DFT results

a-InGaZnO₄ cooled at a rate of 3 × 10¹² K/s, O atom (bonded to 1 In, 1 Ga and 1 Zn; 3.90 Å from the defect) at interstitial H (charge -1; as H on metal; nearest metals In at 1.8 Å, Ga at 2.1 Å, Ga at 2.6 Å, Ga at 2.8 Å and Ga at 2.8 Å)
functional: r2SCAN
remark: not checked against measurements; a learned potential made the glass; usually not the lowest form at this charge; includes a lasting rearrangement of the glass; without the cell's charged background, about 0.2 eV higher per unit of positive charge; with the core hole its sign may differ
ΔE_B(O 1s, initial state) with respect to the pristine-film O average: -0.39 eV
initial-state ΔBE(O 1s) vs. the same atom without the defect: -0.12 eV